Calculated properties

Calculations on an In atom (neighbours O at 2.05, 2.09, 2.14, 2.15 and 2.28 Å; nearest metal Zn at 2.83 Å; 4.32 Å from the defect) at an O vacancy (charge +1; the missing O was bonded to 1 In, 1 Ga and 1 Zn; nearest metals In at 2.0 Å, Zn at 2.0 Å, Ga at 2.6 Å, Ga at 3.2 Å and In at 3.8 Å) in amorphous phase of InGaZnO4 (3 K/ps quench) with LAK on r2SCAN geometries (remark: a learned potential made the glass; it may ionize in a larger cell; this form is never the stable one in HSE06) yield a net s spin on the atom (in its PAW sphere) of 0.003 electrons, a net p spin on the atom (in its PAW sphere) of 0.001 electrons and a net d spin on the atom (in its PAW sphere) of 0.000 electrons.